* antiferroelectric PbZrO3, S replacing O, 4f position, CN = 2 (Zr), average bond length 2.05 Å: r²SCAN with HSE06 band edges (remark: an unsure finite-size correction; a lower state may be missing; such peaks were too low in GaN) luminescence peak if a centre of charge +6 captures an electron radiatively 1.60 eV
* W GB diffusion in fcc Ir (along the Σ3(112)[1-10] STGB): PBEsol (remark: the same calculation in r2SCAN missed its lab check) energy of W in the substitutional position above its ground-state configuration there 0.00 eV, ΔE(W_Ir–V_Ir) vs. the lowest-energy W configuration there 1.71 eV
* monoclinic HfO2 (space group P21/c), Mg on Hf's site next to Nb on Hf's site, charge -2, spin 1/2, about C1 symmetry, nucleus: Hf with 7 O at 2.05 to 2.25 Å, 3.39 Å from the atom with the most spin: PBEsol on HSE06 geometries (remark: hardly checked against measurements for such a metal; the isotropic part lacks core polarization) Hf-177 isotropic HFCC 3.93 MHz, ¹⁷⁷Hf dipolar HFC A_dip (A∥ = A_iso + 2A_dip) 0.71 MHz
* Ru (space group No. 194), Al_Ru-B_i pair, supercell of 96 sites, pair distance 3.31 Å, 3 shared host neighbours, B with 6 neighbouring Ru: PBEsol on rescaled r²SCAN geometries (remark: not checked against measurements; the interaction reaches far, so further shells and periodic images may matter) binding energy of the complex (positive if association is favoured) 0.131 eV
* Cu(001)/P4mm-PbTiO3(001)/Cu(001) junction in short circuit, ferroelectric thickness 16 cation layers, lower face TiO2, upper face PbO, fcc copper contacts strained to match it, ideally abrupt interfaces, one domain, P toward the top contact after switching on its own from the opposite direction: RPBE on r²SCAN+rVV10 geometries (remark: not checked against measurements; the electrode is strained by up to 8.7%; a band edge is near the Fermi level in r2SCAN+rVV10, so carriers may spill into the film) out-of-plane electric field E_film (negative if opposed to the polarization P) -2.1 MV/cm
* wurtzite AlN, Na replacing Al, charge +1, spin 3/2, about C3v symmetry, nucleus: Al with 4 N at 1.87 to 1.88 Å, 1.88 Å from the atom with the most spin, mean of 6 alike: HSE06 ²⁷Al quadrupolar coupling constant 3.72 MHz, electric field gradient asymmetry parameter 0.81, local spin population from Voronoi analysis -0.003 electrons, net s-electron spin within the atom's projector augmented-wave sphere -0.003 electrons, p-orbital spin population in the atom's PAW sphere -0.005 electrons, d contribution to the site's PAW-sphere spin magnetisation 0.004 electrons
* 4H-SiC (space group P63mc), Mg on Si's site next to interstitial C, 4H polytype, charge -1, spin 1/2, on the quasi-cubic site of Si, about Cs symmetry: HSE06 combined contribution of all carbon atoms to the net spin magnetisation 0.77 electrons, combined contribution of all magnesium atoms to the net spin magnetisation 0.00 electrons, combined contribution of all silicon atoms to the net spin magnetisation 0.23 electrons
* Al4Sb3As (space group P-43m), B on Al's site, an ordered alloy, with the pure elements as reservoirs: r²SCAN+rVV10 with HSE06 band edges (remark: not checked against measurements) defect formation energy at mid-gap 2.11 eV, preferred defect charge q with the electron chemical potential at mid-gap 0.00 e